{"compound": "CrCaF4", "space_group": "I4/mcm", "system": "neutral Cr-site vacancy (V_Cr), 24-atom host supercell, chemical potentials taken from the elemental phases", "method": "DFT (LDA)", "remark": "doubtful: it includes the strain energy of another functional's geometry", "formation enthalpy [eV]": 1.0}